Computed values

ZrAs [P6<sub>3</sub>/mmc], wurtzite-type initial configuration; DFT (PBE); density of states within about 0.2 eV of the Fermi level 0.730 states/eV per atom; mean Fermi velocity 4.249 10⁵ m/s; energy relative to the P63/mmc structure 312.1 meV/atom
CaS [P6<sub>3</sub>/mmc]; PET-OMat-S+D3(BJ) (machine-learned potential); energy relative to the rocksalt structure 185.4 meV/atom
Ga7AlP3As5 [Cm], -3% uniaxial strain along [001]; GFN1-xTB (tight binding); energy relative to the unstrained cell 5.763 meV/atom; uniaxial stress, positive in tension -2.666 GPa
RbSnBr<sub>3</sub> [Pm-3m], pressurized to 2 GPa; PET-OMat-S (machine-learned potential); lowest optical phonon at the zone centre (negative if imaginary) 10.76 cm⁻¹
TiVAl<sub>2</sub> [P4/mmm]; DFT (PBEsol); volume 15 Å³ per atom
In2GaPAs2 [Cm], -0.5% uniaxial strain along [001]; DFT (PBEsol); energy relative to the unstrained cell 0.192 meV/atom; uniaxial stress, positive in tension -0.452 GPa
ordered CuGa<sub>0.5</sub>Al<sub>0.5</sub>O<sub>2</sub> [P-3m1]; DFT (PBEsol); energy of formation -1.8 eV per atom
MgSiO3 [Ibam]; DFT (PBE); theoretical band gap 4.3 eV [lab value: MgSiO3 (enstatite, Pbca): band gap 8.8 eV (300 K, normal-incidence specular reflectance)]